Task: estimate the r2SCAN meta-GGA result for the (001) surface of MoCoB (space group Pnma) (ending in Co over B).
Answer: work function φ 4.63 eV

Q: What does r²SCAN with HSE06 band edges give for a Sn-for-In substitution (Sn_In) in ordered In0.25Al0.75P (space group No. 215) (remark: further charges may be stable)?
A: The N_unpaired (q = +1) is 0.00 and the N_unpaired (q = 0) is 1.

Q: What does r2SCAN meta-GGA give for the (100) face of YPtGa (space group No. 62) (top layer Y, then Ga)?
A: The shift of the outer Y atoms toward the vacuum, relative to the slab midplane is -0.29 Å.

Q: What does r²SCAN with HSE06 band edges give for F on S's site in SrS3 (space group P-421m) (site 4e at 0.18 0.68 0.47, in the growth that favours it most)?
A: The defect formation energy at mid-gap is 1.22 eV.

Task: estimate the r2SCAN meta-GGA result for the (001) face of Sc5Ge2Te2 (space group No. 64) (top layer a half-occupied layer of ScTe2, then Ge).
Answer: shift of the outer Sc atoms toward the vacuum, relative to the slab midplane -0.10 Å and shift of the outer Te atoms toward the vacuum, relative to the slab midplane 0.07 Å

Task: estimate the r2SCAN meta-GGA result for a dilute Ga solute in WFe2P12 (space group Pbcn) (remark: it replaces Fe).
Answer: heat of solution ΔH_sol at the solubility limit 1.24 eV and solute relaxation volume 12.8 Å³ per solute atom

Task: estimate the r2SCAN meta-GGA result for a neutral In vacancy (V_In) in Y3PtIn3Sn2 (space group No. 189) (In-rich).
Answer: formation energy before relaxation 0.90 eV and change in net magnetisation 0.0 μ_B

Q: What does r²SCAN with HSE06 band edges give for a F-for-O substitution (F_O) in Ca2MgO3 (space group No. 164) (Wyckoff position 2d (1/3, 2/3, 0.85))?
A: The E(0/+) - E_VBM is 5.68 eV and the E_CBM - E(0/+) is 0.05 eV.